Calculated properties

r2SCAN on HSE06 geometries predicts that O on N's site in h-BN (P63/mmc) (at the measured lattice, charge 0, spin 1/2, about Cs symmetry, nucleus: N with 3 B at 1.44 Å, 3.16 Å from the atom with the most spin) has an e²Qq/h (¹⁴N) of -0.15 MHz and a Voronoi spin population of the atom of 0.043 electrons.
r2SCAN on HSE06 geometries predicts that P$_{Si}$ in β-Si$_3$N$_4$ (P6$_3$/m, #176) (charge 0, spin 1/2, about C1 symmetry, nucleus: N with 1 P at 1.69 Å and 2 Si at 1.74 to 1.75 Å, 1.69 Å from the atom with the most spin) (remark: this charge is never the stable one) has an e²Qq/h (¹⁴N) of -3.20 MHz and a Voronoi spin population of the atom of 0.067 electrons.
r2SCAN on HSE06 geometries gives B on Si's site next to a vacancy of O in Si2N2O (Cmc21) (charge 0, spin 1/2, about C1 symmetry, nucleus: N with 3 Si at 1.71 to 1.74 Å, 1.74 Å from the atom with the most spin) an e²Qq/h (¹⁴N) of -2.13 MHz and a Voronoi spin population of the atom of 0.068 electrons.
r2SCAN on HSE06 geometries predicts that V$_{Al}$ in 2H-AlN (charge 0, spin 3/2, about C3v symmetry, nucleus: N with 3 Al at 1.86 Å, 3.36 Å from the atom with the most spin) has an e²Qq/h (¹⁴N) of 3.58 MHz and a Voronoi spin population of the atom of 0.550 electrons.